Crystal & Symmetry & System & Functional & Remark & Result \\
\hline
BaTiO3 & R-3 & - & r2SCAN meta-GGA & - & lowest optical phonon at the zone centre (negative if imaginary) 110.1 cm⁻¹ \\
HfZr3Ta4N4 & I4mm, #107 & - & MACE-MPA-0 (machine-learned potential) & without LO-TO splitting & highest zone-center phonon 520 cm-1 \\
Ru4PtNi & Cmmm, #65 & at the lattice parameters of Fe4PtNi & DFT (PBEsol) & - & density of states within about 0.2 eV of the Fermi level 0.856 states/eV per atom \\
Na4TlI5 & Immm, #71 & - & HSE06 hybrid DFT & - & volume 36.6 Å³/atom \\
VCr2 & Fd-3m, #227 & - & r2SCAN+rVV10 & - & density of states within about 0.4 eV of the Fermi level 1.157 states/eV per atom \\
TaPd & P4/mmm & - & PET-OMat-S (machine-learned potential) & - & shear modulus (Hill average) 84.73 GPa; Young's modulus (Hill average) 222.9 GPa; elastic constant C11 383.3 GPa; elastic constant C12 101.4 GPa; elastic constant C13 123.2 GPa; elastic constant C33 351.4 GPa \\
Hf2InS & R3m & - & r2SCAN+rVV10 & - & density of states within about 0.2 eV of the Fermi level 0.529 states/eV per atom; mean Fermi velocity 3.415 10⁵ m/s \\
Mg2SnGeAs2P2 & C2, #5 & - & r2SCAN meta-GGA & - & density 3.784 g/cm³; mean distance to the nearest neighbour 2.443 Å; lattice constant a 8.357 Å; lattice constant b 11.32 Å; lattice constant c 5.882 Å; β of the conventional cell 134.5 ° \\
MgZr3N & Pmmm & -3.6% uniaxial strain along [100] & HISS & without LO-TO splitting & highest zone-center phonon 642 cm-1 \\
CoAu5 & Cmmm & - & HSE06 hybrid DFT & not the ground state & volume 16.9 Å³/atom \\
Ti2Sn3S10 & P-3m1, #164 & - & DFT-LDA & without LO-TO splitting & highest zone-center phonon 377 cm-1 \\
LaScGa2 & P4/mmm, #123 & under uniaxial strain of -0.5% in the [001] direction & DFT (PBEsol) & - & volume 21.6 Å³/atom \\
PdPtB2 & I-4m2, #119 & at 4.5 GPa & DFT (PBEsol) & - & lowest optical phonon at the zone centre (negative if imaginary) 111.0 cm⁻¹ \\
HfCrAg & P4/nmm, #129 & - & HSE06 hybrid DFT & - & calculated band gap 0.00 eV \\
NaTlSeS2 & Cc & - & DFT (PBEsol) & - & volume 25.7 Å³/atom \\
Nb2V3Ni & R-3m, #166 & - & vdW-DF2 & - & volume 15.4 Å³/atom \\